Task: estimate the PET-MAD-S 1.6 (machine-learned potential) result for LiAgCl2 (lithium silver chloride) (P-4m2).
Answer: lowest ω_opt(Γ) (< 0 if imaginary) 48.48 cm^-1

Q: What does r2SCAN give for CsRb3TeHI (Imm2) (sheared by +3% between the [100] and [010] axes)?
A: The lowest ω_opt(Γ) (< 0 if imaginary) is 29.58 cm^-1, the direction-averaged optical dielectric constant is 3.188 and the n_avg (long-wavelength limit, mean over directions) is 1.786.

Q: What does GAM give for AuCdAlTe3 (gold cadmium aluminum telluride) (Cm)?
A: The lowest ω_opt(Γ) (< 0 if imaginary) is 17.12 cm^-1.

Q: What does PET-OMat-S (machine-learned potential) give for Mo5Pt (Cmmm) (on the lattice of V5Pt)?
A: The lowest ω_opt(Γ) (< 0 if imaginary) is -61.19 cm^-1.

Task: estimate the PBEsol result for Sc3CoIn2 intermetallic (P4/mmm).
Answer: lowest ω_opt(Γ) (< 0 if imaginary) 75.23 cm^-1

Task: estimate the LDA result for Cu2InGaO4 (copper indium gallium oxide) (P2/m).
Answer: lowest ω_opt(Γ) (< 0 if imaginary) 38.72 cm^-1

Task: estimate the PET-OMAD-S (machine-learned potential) result for Ga4BP4Sb (R3m).
Answer: lowest ω_opt(Γ) (< 0 if imaginary) 40.30 cm^-1

Task: estimate the BEEF-vdW result for K2CdSiTe4 (I-42m).
Answer: lowest ω_opt(Γ) (< 0 if imaginary) 40.88 cm^-1

Q: What does PBEsol give for Ga2SiTe (I-42d) (uniaxial strain ε = +1% along [001])?
A: The lowest ω_opt(Γ) (< 0 if imaginary) is 57.80 cm^-1.

Task: estimate the HSE06+D3(BJ) result for SnPtS2Se2 (C2/m) (under uniaxial strain of +1.6% in the [001] direction, other dimensions fixed).
Answer: lowest ω_opt(Γ) (< 0 if imaginary) 87.75 cm^-1

Q: What does r2SCAN give for PdP2O6 (Pmna) (+3% uniaxial strain along [100])?
A: The lowest ω_opt(Γ) (< 0 if imaginary) is 54.59 cm^-1.

Task: estimate the r2SCAN result for AgCd2GaTe4 (I-42m) (+0.5% biaxial strain in the (001) plane).
Answer: lowest ω_opt(Γ) (< 0 if imaginary) 32.54 cm^-1